| Compound | Space group | Case | Theory | Remark | Result |
|---|---|---|---|---|---|
| Fr2AgSbCl6 | Fm-3m | neutral Cl self-interstitial, 30-atom cell, chemical potentials of the pure elements | HSE | - | energy of formation 1.60 eV |
| Zr5AgIn4 | P4/mmm | - | MACE-MPA-0 (machine-learned potential) | - | lowest optical phonon frequency at Γ (imaginary shown as negative) 43.17 1/cm |
| ordered InP0.5As0.5 (010) surface | Pmn21 | thickness t = 17.0 Å | rev-vdW-DF2 | - | electron affinity (EA) 4.44 eV |
| Ba2Sn3O8 | C2/m | - | HSE | - | volume per atom 16.1 Å³ per atom |
| Os2O2BrCl3 | C2 | - | TM | doubtful | DOS near E_F (about ±0.4 eV) 0.258 states/eV per atom |
| SrCuNiF6 | C2 | (100) surface, 10.8 Å film | r²SCAN+rVV10 | - | electron affinity (EA) 5.36 eV |
| molybdenum digermanide (0001) surface | P6222 | thickness t = 9.0 Å | r²SCAN | - | electron work function 4.29 eV |
| Pd7Au2 | P-31m | neutral Au vacancy, gold-rich, 27 atoms/cell | GGA-PBEsol | - | energy of formation 1.48 eV |
| LaMnF5 | C2/c | - | HSE | not the ground state | computed maximum gap around the Fermi energy 4.897 eV; computed energy gap between occupied and unoccupied states 4.897 eV; maximum spin magnetic moment on a single atom 4.412 μB |
| NbMo2Se4Te2 | Cm | freestanding sheet, 1-layer-thick film | r²SCAN+D3(BJ) | - | cleavage energy 0.44 J/m^2 |
| IrIn3 | Cmcm | neutral In vacancy (3-fold site), 24-site supercell | r²SCAN+SOC | - | DOS near E_F (about ±0.4 eV) 0.418 states/eV per atom |
| La2AgGa10 | C2/m | neutral Ga vacancy (site 3 of 4), 26-site supercell | r²SCAN | - | average outward breathing displacement of the defect's nearest neighbours -0.338 angstrom; largest host-atom relaxation distance 0.421 angstrom |